PBEsol on HSE06 geometries gives the Va$_{As}$–Va$_{Ga}$ pair in cubic gallium arsenide (charge +1, spin 1/2, about Cs symmetry) (remark: sensitive to the k-mesh) a net spin on all the As atoms of 0.82 electrons and a net spin on all the Ga atoms of 0.17 electrons. HSE06 predicts that the As$_{Si}$–F$_{O}$ pair in alpha-quartz silica [P3$_{2}$21, no. 154] (charge +1, spin 1/2, about C1 symmetry) (remark: this charge is never the stable one) has a net spin on all the As atoms of 0.41 electrons, a net spin on all the F atoms of 0.00 electrons, a net spin on all the O atoms of 0.59 electrons and a net spin on all the Si atoms of 0.01 electrons.